First-principles data

formula  space group  method  average volume per atom [Å³ per atom]
La2BN3  P2_1  r2SCAN  15.1